Simulation summary

| Compound | Space group | Case | Method | Result |
|---|---|---|---|---|
| Ge6S3Se2Te | Cm | Sb substituting for Se (site 2 of 2), 1 in 6 | LDA | calculated gap between filled and empty levels 0.000 eV |
| Co4FeZr | F-43m, #216 | zinc at the iron position, 1 in 4 | PBEsol+DMFT | largest lasting moment of a d shell in the paramagnet 2.650 μB; largest instantaneous moment of a d shell 2.824 μB |
| ordered Cd0.2Zn0.8S0.2Se0.8 | I-4m2, #119 | - | GGA-PBEsol | elastic constant C13 53.93 GPa; elastic constant C33 87.57 GPa; elastic constant C44 34.60 GPa; Poisson's ratio (Hill average) 0.323; longitudinal speed of sound in a polycrystal 4.333 km/s; transverse speed of sound in a polycrystal 2.215 km/s |
| ZnCo2Hf2 | Immm, #71 | - | GGA-PBEsol | volume 15.0 Å³/atom |